Simulation summary

compound	space group	functional	remark	result
ordered AlP0.25As0.25Sb0.5	Cm	r2SCAN+SOC	-	ΔE_f -0.41 eV atom⁻¹
ordered In0.5Al0.5BSb2	Pmm2	PET-MAD-S 1.6 (machine-learned potential)	-	G_VRH 37.01 GPa; modulus of elasticity (Hill average) 93.48 GPa; maximum phonon frequency at Γ (simulation cell) 523.8 cm^-1; Poisson's ratio (Hill) 0.263; empirical-model Hv 5.588 GPa; isotropic aggregate V_P 4.568 km s⁻¹
ordered MgSe0.4S0.2Te0.4	Cm	GGA-PBEsol	-	low-frequency dielectric constant 7.7
MoPdNi2Ge2	P4mm	r²SCAN	without LO-TO splitting	highest optical phonon frequency at Γ 285 cm^-1
TiNi5	Cmmm	MEAM (force field)	without LO-TO splitting	highest optical phonon frequency at Γ 342 cm^-1
Ba2In3Sn	Cm	GGA-PBEsol	doubtful: this method may have relaxed the cell to another structure than the given one	electrical resistivity at 300 K 121.7 μΩ cm
Nb4VGe	Amm2	BLYP	-	DOS near E_F (about ±0.4 eV) 0.971 states/eV per atom
CuSnP2	I-42d	DFT-LDA	-	DOS near E_F (about ±0.2 eV) 0.477 states/eV per atom